First-principles data

r²SCAN predicts that ruthenium on the aluminum site (Ru_Al) in sapphire (Al₂O₃) (net spin 1 μB at charge -2 and 2 μB at charge -3, in a metastable form at charge -2) (remark: one charge is never the lowest (negative U); the carrier changes its orbital on the way; such barriers missed their lab check, and real ones can be far lower) has a classical electron-capture energy barrier from the crossing of the configuration-coordinate curves, initial charge -2 of 0.16 eV.
HISS predicts that Os on Si's site in alpha-quartz SiO2 [P3221] (net spin 1 μB at charge +1 and 0 μB at charge 0) (remark: the spin is unsure; from an extrapolated curve; such barriers missed their lab check, and real ones can be far lower) has a classical barrier for hole capture at charge state 0 (configuration-coordinate diagram) of 1.48 eV.
HISS gives S on N's site in β-Si3N4 [P63/m] (on the N site with 3 Si neighbours at a mean 1.73 Å, net spin 1 μB at charge 0 and 0 μB at charge -1) (remark: one charge is never the lowest (negative U); from an extrapolated curve; such barriers missed their lab check, and real ones can be far lower) a classical barrier for hole capture at charge state -1 (configuration-coordinate diagram) of 2.44 eV.
HSE predicts that platinum on the gallium site (Pt_Ga) in monoclinic Ga₂O₃ (on the Ga site with 6 O neighbours at a mean 2.00 Å, net spin 0 μB at charge +1 and 1 μB at charge 0) (remark: the host also self-traps holes; such barriers missed their lab check, and real ones can be far lower) has a classical barrier for hole capture at charge state 0 (configuration-coordinate diagram) of 0.71 eV.
HISS gives interstitial Co in monoclinic HfO2 [P21/c] (net spin 2 μB at charge +1 and 1 μB at charge 0, in a metastable form at charge +1) (remark: such barriers missed their lab check, and real ones can be far lower) a classical electron-capture energy barrier from the crossing of the configuration-coordinate curves, initial charge +1 of 0.01 eV and a Marcus electron-capture barrier, q = +1 of 0.00 eV.
HSE gives Rh on Zr's site in monoclinic ZrO2 [P21/c] (net spin 0 μB at charge -1 and 1 μB at charge -2) (remark: one charge is never the lowest (negative U); the host also self-traps holes; such barriers missed their lab check, and real ones can be far lower) a classical barrier for hole capture at charge state -2 (configuration-coordinate diagram) of 1.78 eV and a Marcus barrier for hole capture in charge state -2 of 1.44 eV.
HSE predicts that a fluorine interstitial (Fᵢ) in indium gallium zinc oxide (InGaZnO₄) [P2/m, #10] (with its cations ordered, net spin 1 μB at charge 0 and 0 μB at charge -1) (remark: the carrier changes its orbital on the way; one vibration describes it poorly; such barriers missed their lab check, and real ones can be far lower) has a classical electron-capture energy barrier from the crossing of the configuration-coordinate curves, initial charge 0 of 0.01 eV.
DD-r2SCAN predicts that interstitial Mo in wurtzite GaN [P63mc] (net spin 2 μB at charge +4 and 3 μB at charge +3, in a metastable form at charge +4) (remark: from an extrapolated curve; such barriers missed their lab check, and real ones can be far lower) has a classical electron-capture energy barrier from the crossing of the configuration-coordinate curves, initial charge +4 of 1.50 eV.
HSE predicts that a nitrogen monovacancy (V_N) in wurtzite AlN [P6₃mc, #186] (net spin 0 μB at charge -1 and 1 μB at charge -2) (remark: the spin is unsure; a lower electronic state was found; the carrier changes its orbital on the way; such barriers missed their lab check, and real ones can be far lower) has a classical electron-capture energy barrier from the crossing of the configuration-coordinate curves, initial charge -1 of 0.18 eV and a Marcus electron-capture barrier, q = -1 of 0.14 eV.
HSE predicts that the hydrogen-silver pair (Hᵢ–Ag_Si) in diamond cubic Si [Fd3̄m, #227] (net spin 2 μB at charge 0 and 1 μB at charge -1) (remark: the spin is unsure; from an extrapolated curve; such barriers missed their lab check, and real ones can be far lower) has a classical electron-capture energy barrier from the crossing of the configuration-coordinate curves, initial charge 0 of 0.19 eV.
HISS predicts that a tantalum interstitial (Taᵢ) in 4H-SiC (net spin 1 μB at charge +2 and 0 μB at charge +1) (remark: from an extrapolated curve; such barriers missed their lab check, and real ones can be far lower) has a classical electron-capture energy barrier from the crossing of the configuration-coordinate curves, initial charge +2 of 1.36 eV and a classical barrier for hole capture at charge state +1 (configuration-coordinate diagram) of 2.35 eV.
HSE predicts that an indium monovacancy (V_In) in bixbyite In₂O₃ [Ia3̄, #206] (on the In site with 6 O neighbours at a mean 2.18 Å, net spin 1 μB at charge -2 and 0 μB at charge -3, in a metastable form at charge -2) (remark: one charge is never the lowest (negative U); the carrier changes its orbital on the way; the host also self-traps holes; from an extrapolated curve; such barriers missed their lab check, and real ones can be far lower) has a classical barrier for hole capture at charge state -3 (configuration-coordinate diagram) of 0.19 eV.
HISS gives manganese on the silicon site (Mn_Si) in zincblende SiGe [F4̄3m, #216] (an ordered alloy, net spin 3 μB at charge 0 and 4 μB at charge -1) (remark: may be a broken-symmetry spin state; the carrier changes its orbital on the way; from an extrapolated curve; such barriers missed their lab check, and real ones can be far lower) a classical electron-capture energy barrier from the crossing of the configuration-coordinate curves, initial charge 0 of 2.02 eV and a classical barrier for hole capture at charge state -1 (configuration-coordinate diagram) of 0.69 eV.